crystal  space group  system  theory  remark  result  experimental value
Cu7Ba5K7O12  Cm, monoclinic  temperature: 300  Boltzmann equation in PET-MAD, on a structure that the potential relaxed and DFT didn't  -  average κL at room temperature (MLIP, BTE) 1.57 W/(m K); κL along the highest-κL direction (BTE, MLIP, 300 K) 1.67 W/(m K); smallest principal value of the MLIP-based BTE lattice thermal conductivity tensor at room temperature 1.39 W/(m K); ratio of κL along the most conductive direction to that along the least conductive at room temperature (Boltzmann transport, ML interatomic potential) 1.21; average isotopically pure lattice thermal conductivity at room temperature (BTE, machine-learning potential) 1.57 W/(m K); average fractional linewidth Γ/ω at room temperature from the phonon BTE with an ML potential 3.66 %  -
SnHfO4  Cmmm, orthorhombic  temperature: 300, grain: 20  Boltzmann equation in PET-MAD, on a structure that the potential relaxed and DFT didn't  -  average κL at room temperature (MLIP, BTE) 31.96 W/(m K); κL along the highest-κL direction (BTE, MLIP, 300 K) 44.54 W/(m K); smallest principal value of the MLIP-based BTE lattice thermal conductivity tensor at room temperature 24.71 W/(m K); ratio of κL along the most conductive direction to that along the least conductive at room temperature (Boltzmann transport, ML interatomic potential) 1.80; average isotopically pure lattice thermal conductivity at room temperature (BTE, machine-learning potential) 32.60 W/(m K); average fractional linewidth Γ/ω at room temperature from the phonon BTE with an ML potential 1.04 %  -
CsKW3Mo3Se6  P-6  temperature: 300  Boltzmann equation in PET-MAD, on a structure that the potential relaxed and DFT didn't  -  average κL at room temperature (MLIP, BTE) 1.90 W/(m K); average isotopically pure lattice thermal conductivity at room temperature (BTE, machine-learning potential) 1.94 W/(m K); average fractional linewidth Γ/ω at room temperature from the phonon BTE with an ML potential 2.40 %; κC/(κP + κC) at room temperature (phonon BTE, ML potential) 5.19 %; relative contribution of four-phonon processes to the scattering of heat-carrying modes at room temperature, from the Boltzmann transport equation with a machine-learned potential 12.5 %; phonon mean free path at 50% cumulative lattice thermal conductivity at room temperature (BTE, machine-learning potential) 17.7 nm  -
Bi8Ni8O23  Pmn21  temperature: 300  Boltzmann equation in PET-OMat, on a structure that the potential relaxed and DFT didn't  -  average κL at room temperature (MLIP, BTE) 2.47 W/(m K); κL along the highest-κL direction (BTE, MLIP, 300 K) 2.83 W/(m K); smallest principal value of the MLIP-based BTE lattice thermal conductivity tensor at room temperature 2.13 W/(m K); ratio of κL along the most conductive direction to that along the least conductive at room temperature (Boltzmann transport, ML interatomic potential) 1.33; average isotopically pure lattice thermal conductivity at room temperature (BTE, machine-learning potential) 2.47 W/(m K); average fractional linewidth Γ/ω at room temperature from the phonon BTE with an ML potential 2.13 %  -
Cu2AgNaO4  C2/m, monoclinic  temperature: 300  Boltzmann equation in PET-MAD, on a structure that the potential relaxed and DFT didn't  -  average κL at room temperature (MLIP, BTE) 10.75 W/(m K); κL along the highest-κL direction (BTE, MLIP, 300 K) 26.49 W/(m K); smallest principal value of the MLIP-based BTE lattice thermal conductivity tensor at room temperature 2.61 W/(m K); ratio of κL along the most conductive direction to that along the least conductive at room temperature (Boltzmann transport, ML interatomic potential) 10.16; average isotopically pure lattice thermal conductivity at room temperature (BTE, machine-learning potential) 10.83 W/(m K); average fractional linewidth Γ/ω at room temperature from the phonon BTE with an ML potential 2.16 %  -
TaSbO5  F-43m, cubic  temperature: 300  Boltzmann equation in PET-MAD, on a structure that the potential relaxed and DFT didn't  -  average κL at room temperature (MLIP, BTE) 8.05 W/(m K); κL along the highest-κL direction (BTE, MLIP, 300 K) 8.05 W/(m K); smallest principal value of the MLIP-based BTE lattice thermal conductivity tensor at room temperature 8.05 W/(m K); ratio of κL along the most conductive direction to that along the least conductive at room temperature (Boltzmann transport, ML interatomic potential) 1.00; average isotopically pure lattice thermal conductivity at room temperature (BTE, machine-learning potential) 8.06 W/(m K); average fractional linewidth Γ/ω at room temperature from the phonon BTE with an ML potential 1.90 %  -
Al3CdCuP2Se3  Imm2, orthorhombic  temperature: 300  Boltzmann equation in PET-MAD, on a structure that the potential relaxed and DFT didn't  -  average κL at room temperature (MLIP, BTE) 3.36 W/(m K); κL along the highest-κL direction (BTE, MLIP, 300 K) 4.39 W/(m K); smallest principal value of the MLIP-based BTE lattice thermal conductivity tensor at room temperature 1.35 W/(m K); ratio of κL along the most conductive direction to that along the least conductive at room temperature (Boltzmann transport, ML interatomic potential) 3.24; average isotopically pure lattice thermal conductivity at room temperature (BTE, machine-learning potential) 3.41 W/(m K); average fractional linewidth Γ/ω at room temperature from the phonon BTE with an ML potential 2.36 %  -
HfZnN2  P3m1, trigonal  temperature: 300  Boltzmann equation in PET-MAD, on a structure that the potential relaxed and DFT didn't  -  average κL at room temperature (MLIP, BTE) 11.47 W/(m K); κL along the highest-κL direction (BTE, MLIP, 300 K) 12.30 W/(m K); smallest principal value of the MLIP-based BTE lattice thermal conductivity tensor at room temperature 9.82 W/(m K); ratio of κL along the most conductive direction to that along the least conductive at room temperature (Boltzmann transport, ML interatomic potential) 1.25; average isotopically pure lattice thermal conductivity at room temperature (BTE, machine-learning potential) 11.64 W/(m K); average fractional linewidth Γ/ω at room temperature from the phonon BTE with an ML potential 2.83 %  -
La2Se3O10  C2/c, monoclinic  temperature: 300  Boltzmann equation in PET-MAD, on a structure that the potential relaxed and DFT didn't  -  average κL at room temperature (MLIP, BTE) 0.88 W/(m K); κL along the highest-κL direction (BTE, MLIP, 300 K) 1.04 W/(m K); smallest principal value of the MLIP-based BTE lattice thermal conductivity tensor at room temperature 0.68 W/(m K); ratio of κL along the most conductive direction to that along the least conductive at room temperature (Boltzmann transport, ML interatomic potential) 1.54; average isotopically pure lattice thermal conductivity at room temperature (BTE, machine-learning potential) 0.88 W/(m K); average fractional linewidth Γ/ω at room temperature from the phonon BTE with an ML potential 4.91 %  -
ordered BeTe0.25Se0.75  P-43m, cubic  temperature: 300, grain: 20  Boltzmann equation in PET-MAD, on a structure that the potential relaxed and DFT didn't  -  average κL at room temperature (MLIP, BTE) 49.03 W/(m K); κL along the highest-κL direction (BTE, MLIP, 300 K) 49.03 W/(m K); smallest principal value of the MLIP-based BTE lattice thermal conductivity tensor at room temperature 49.03 W/(m K); ratio of κL along the most conductive direction to that along the least conductive at room temperature (Boltzmann transport, ML interatomic potential) 1.00; average isotopically pure lattice thermal conductivity at room temperature (BTE, machine-learning potential) 72.45 W/(m K); average fractional linewidth Γ/ω at room temperature from the phonon BTE with an ML potential 0.29 %  -
PtBaO3  P63cm, hexagonal  temperature: 300  Boltzmann equation in PET-MAD, on a structure that the potential relaxed and DFT didn't  -  average κL at room temperature (MLIP, BTE) 10.41 W/(m K); κL along the highest-κL direction (BTE, MLIP, 300 K) 26.46 W/(m K); smallest principal value of the MLIP-based BTE lattice thermal conductivity tensor at room temperature 2.38 W/(m K); ratio of κL along the most conductive direction to that along the least conductive at room temperature (Boltzmann transport, ML interatomic potential) 11.10; average isotopically pure lattice thermal conductivity at room temperature (BTE, machine-learning potential) 10.78 W/(m K); average fractional linewidth Γ/ω at room temperature from the phonon BTE with an ML potential 1.10 %  -
AlCuO2  R-3m, rhombohedral  temperature: 300  Boltzmann equation in PET-MAD, on a structure that the potential relaxed and DFT didn't  -  average κL at room temperature (MLIP, BTE) 57.89 W/(m K); κL along the highest-κL direction (BTE, MLIP, 300 K) 70.92 W/(m K); smallest principal value of the MLIP-based BTE lattice thermal conductivity tensor at room temperature 51.37 W/(m K); ratio of κL along the most conductive direction to that along the least conductive at room temperature (Boltzmann transport, ML interatomic potential) 1.38; average isotopically pure lattice thermal conductivity at room temperature (BTE, machine-learning potential) 58.94 W/(m K); average fractional linewidth Γ/ω at room temperature from the phonon BTE with an ML potential 1.27 %  thermal conductivity 3.5 W/(m K) (delafossite, 298 K)
MoAlO3  C2/m, monoclinic  temperature: 300  Boltzmann equation in PET-OMat, on a structure that the potential relaxed and DFT didn't  -  average κL at room temperature (MLIP, BTE) 36.86 W/(m K); κL along the highest-κL direction (BTE, MLIP, 300 K) 51.00 W/(m K); smallest principal value of the MLIP-based BTE lattice thermal conductivity tensor at room temperature 24.48 W/(m K); ratio of κL along the most conductive direction to that along the least conductive at room temperature (Boltzmann transport, ML interatomic potential) 2.08; average isotopically pure lattice thermal conductivity at room temperature (BTE, machine-learning potential) 39.16 W/(m K); average fractional linewidth Γ/ω at room temperature from the phonon BTE with an ML potential 0.56 %  -
Al2MgSiN4  Pc, monoclinic  temperature: 300  Boltzmann equation in PET-MAD, on a structure that the potential relaxed and DFT didn't  -  average κL at room temperature (MLIP, BTE) 93.99 W/(m K); κL along the highest-κL direction (BTE, MLIP, 300 K) 96.30 W/(m K); smallest principal value of the MLIP-based BTE lattice thermal conductivity tensor at room temperature 90.75 W/(m K); ratio of κL along the most conductive direction to that along the least conductive at room temperature (Boltzmann transport, ML interatomic potential) 1.06; average isotopically pure lattice thermal conductivity at room temperature (BTE, machine-learning potential) 97.66 W/(m K); average fractional linewidth Γ/ω at room temperature from the phonon BTE with an ML potential 0.31 %  -
CdCuCsSiTe4  P31, trigonal  temperature: 300  Boltzmann equation in PET-MAD, on a structure that the potential relaxed and DFT didn't  -  average κL at room temperature (MLIP, BTE) 0.83 W/(m K); κL along the highest-κL direction (BTE, MLIP, 300 K) 0.84 W/(m K); smallest principal value of the MLIP-based BTE lattice thermal conductivity tensor at room temperature 0.82 W/(m K); ratio of κL along the most conductive direction to that along the least conductive at room temperature (Boltzmann transport, ML interatomic potential) 1.02; average isotopically pure lattice thermal conductivity at room temperature (BTE, machine-learning potential) 0.84 W/(m K); average fractional linewidth Γ/ω at room temperature from the phonon BTE with an ML potential 3.32 %  -
Hg3CuO4  C2/c, monoclinic  temperature: 300  Boltzmann equation in PET-OMat, on a structure that the potential relaxed and DFT didn't  -  average κL at room temperature (MLIP, BTE) 1.22 W/(m K); κL along the highest-κL direction (BTE, MLIP, 300 K) 1.44 W/(m K); smallest principal value of the MLIP-based BTE lattice thermal conductivity tensor at room temperature 1.07 W/(m K); ratio of κL along the most conductive direction to that along the least conductive at room temperature (Boltzmann transport, ML interatomic potential) 1.34; average isotopically pure lattice thermal conductivity at room temperature (BTE, machine-learning potential) 1.22 W/(m K); average fractional linewidth Γ/ω at room temperature from the phonon BTE with an ML potential 6.00 %  -
NiGeO3  C2/c, monoclinic  temperature: 300  Boltzmann equation in PET-OMat, on a structure that the potential relaxed and DFT didn't  without scattering by spins  average κL at room temperature (MLIP, BTE) 10.24 W/(m K); κL along the highest-κL direction (BTE, MLIP, 300 K) 14.24 W/(m K); smallest principal value of the MLIP-based BTE lattice thermal conductivity tensor at room temperature 8.10 W/(m K); ratio of κL along the most conductive direction to that along the least conductive at room temperature (Boltzmann transport, ML interatomic potential) 1.76; average isotopically pure lattice thermal conductivity at room temperature (BTE, machine-learning potential) 10.42 W/(m K); lattice thermal conductivity along the a axis at room temperature from the Boltzmann transport equation with a machine learning interatomic potential 8.45 W/(m K)  -
LiTiNiAl  F-43m  temperature: 300  Boltzmann equation in PET-MAD, on a structure that the potential relaxed and DFT didn't  -  average κL at room temperature (MLIP, BTE) 11.99 W/(m K); κL along the highest-κL direction (BTE, MLIP, 300 K) 11.99 W/(m K); smallest principal value of the MLIP-based BTE lattice thermal conductivity tensor at room temperature 11.99 W/(m K); ratio of κL along the most conductive direction to that along the least conductive at room temperature (Boltzmann transport, ML interatomic potential) 1.00; average isotopically pure lattice thermal conductivity at room temperature (BTE, machine-learning potential) 12.59 W/(m K); average fractional linewidth Γ/ω at room temperature from the phonon BTE with an ML potential 0.99 %  -
Ag2MgSnTe4  I-42m  temperature: 300  Boltzmann equation in PET-MAD, on a structure that the potential relaxed and DFT didn't  -  average κL at room temperature (MLIP, BTE) 1.47 W/(m K); κL along the highest-κL direction (BTE, MLIP, 300 K) 1.56 W/(m K); smallest principal value of the MLIP-based BTE lattice thermal conductivity tensor at room temperature 1.30 W/(m K); ratio of κL along the most conductive direction to that along the least conductive at room temperature (Boltzmann transport, ML interatomic potential) 1.20; average isotopically pure lattice thermal conductivity at room temperature (BTE, machine-learning potential) 1.49 W/(m K); average fractional linewidth Γ/ω at room temperature from the phonon BTE with an ML potential 3.71 %  -
In2CuPS2  I-4m2, tetragonal  temperature: 300  Boltzmann equation in PET-MAD, on a structure that the potential relaxed and DFT didn't  -  average κL at room temperature (MLIP, BTE) 7.91 W/(m K); κL along the highest-κL direction (BTE, MLIP, 300 K) 8.71 W/(m K); smallest principal value of the MLIP-based BTE lattice thermal conductivity tensor at room temperature 6.33 W/(m K); ratio of κL along the most conductive direction to that along the least conductive at room temperature (Boltzmann transport, ML interatomic potential) 1.38; average isotopically pure lattice thermal conductivity at room temperature (BTE, machine-learning potential) 7.94 W/(m K); average fractional linewidth Γ/ω at room temperature from the phonon BTE with an ML potential 1.95 %  -
ZnAl2SiAs4  I-42m  temperature: 300  Boltzmann equation in PET-MAD, on a structure that the potential relaxed and DFT didn't  -  average κL at room temperature (MLIP, BTE) 32.54 W/(m K); κL along the highest-κL direction (BTE, MLIP, 300 K) 33.01 W/(m K); smallest principal value of the MLIP-based BTE lattice thermal conductivity tensor at room temperature 31.62 W/(m K); ratio of κL along the most conductive direction to that along the least conductive at room temperature (Boltzmann transport, ML interatomic potential) 1.04; average isotopically pure lattice thermal conductivity at room temperature (BTE, machine-learning potential) 33.84 W/(m K); average fractional linewidth Γ/ω at room temperature from the phonon BTE with an ML potential 0.40 %  -
TiSn5O12  Cmmm  temperature: 300  Boltzmann equation in PET-MAD, on a structure that the potential relaxed and DFT didn't  -  average κL at room temperature (MLIP, BTE) 22.35 W/(m K); κL along the highest-κL direction (BTE, MLIP, 300 K) 26.88 W/(m K); smallest principal value of the MLIP-based BTE lattice thermal conductivity tensor at room temperature 19.35 W/(m K); ratio of κL along the most conductive direction to that along the least conductive at room temperature (Boltzmann transport, ML interatomic potential) 1.39; average isotopically pure lattice thermal conductivity at room temperature (BTE, machine-learning potential) 23.05 W/(m K); average fractional linewidth Γ/ω at room temperature from the phonon BTE with an ML potential 1.10 %  -
LiIrMo3O8  P63mc  temperature: 300  Boltzmann equation in PET-MAD, on a structure that the potential relaxed and DFT didn't  -  average κL at room temperature (MLIP, BTE) 18.28 W/(m K); κL along the highest-κL direction (BTE, MLIP, 300 K) 20.24 W/(m K); smallest principal value of the MLIP-based BTE lattice thermal conductivity tensor at room temperature 14.38 W/(m K); ratio of κL along the most conductive direction to that along the least conductive at room temperature (Boltzmann transport, ML interatomic potential) 1.41; average isotopically pure lattice thermal conductivity at room temperature (BTE, machine-learning potential) 18.89 W/(m K); average fractional linewidth Γ/ω at room temperature from the phonon BTE with an ML potential 0.57 %  -
In5YN6  P31m, trigonal  temperature: 300, grain: 50  Boltzmann equation in PET-MAD, on a structure that the potential relaxed and DFT didn't  -  average κL at room temperature (MLIP, BTE) 47.83 W/(m K); κL along the highest-κL direction (BTE, MLIP, 300 K) 50.01 W/(m K); smallest principal value of the MLIP-based BTE lattice thermal conductivity tensor at room temperature 46.75 W/(m K); ratio of κL along the most conductive direction to that along the least conductive at room temperature (Boltzmann transport, ML interatomic potential) 1.07; average isotopically pure lattice thermal conductivity at room temperature (BTE, machine-learning potential) 48.08 W/(m K); average fractional linewidth Γ/ω at room temperature from the phonon BTE with an ML potential 0.30 %  -